Computed values

Calculations on the (100) surface plane of matlockite-type lead fluoroiodide (atoms: as cut, against: water) with band alignment in G0W0 (on r2SCAN's bands) yield a G0W0 ionization potential of 6.75 eV, an electron affinity from one-shot GW of 3.32 eV, an E_CBM − E(H⁺/H₂) at pH 7 (G0W0, vacuum energy scale) of 0.70 eV, an O₂/H₂O redox energy at pH 7 relative to the G0W0 quasiparticle VBM of 1.50 eV and a lesser of the hydrogen and oxygen evolution margins in neutral water from single-shot GW of 0.70 eV.
Calculations on the (001) surface plane of monoclinic ordered SrNdGa0.75Al0.25O4 [C2] (against: CdTe) with G0W0 from r2SCAN, with the vacuum from r2SCAN (remark: 4f levels left out) yield a G0W0 ionization potential of 5.75 eV and an electron affinity from one-shot GW of -0.14 eV.
Calculations on the (001) surface plane of monoclinic Al4(P2S6)3 [C2] with band alignment in G0W0 (on r2SCAN's bands) yield a G0W0 ionization potential of 7.47 eV and a one-shot GW electron affinity at the most stable facet of 3.65 eV.
Calculations on the (001) surface plane of monoclinic CsSi3BP4 [P2_1/m] with band alignment in G0W0 (on r2SCAN's bands) yield a G0W0 ionization potential of 2.32 eV and a one-shot GW electron affinity at the most stable facet of -0.19 eV.